[PET-MAD-S 1.6 (machine-learned potential)] ScZn2 in Fd-3m: formation energy from the elements = -0.41 eV atom⁻¹
[WC] Pb2ZnSe2Te in P-3m1: calculated E_g = 0.00 eV